silver monochloride (AgCl) (R-3m), point defect Zn_Ag, biaxial ε∥ = -3% on (111), doping level 1/16; GGA-PBE; lattice parameter a 3.845 Å; lattice parameter c 10.27 Å; avg. dopant–NN distance (6 neighbors) 2.521 Å; volumetric strain based on volume per atom 1.288 %
Ga2In2As3Sb (Pm), point defect Cd_In (next to 3 As and 1 Sb), 1 out of 8; GGA-PBE; lattice parameter a 7.053 Å; lattice parameter b 4.215 Å; lattice parameter c 7.543 Å; avg. dopant–NN distance (4 neighbors) 2.699 Å; volumetric strain based on volume per atom -0.473 %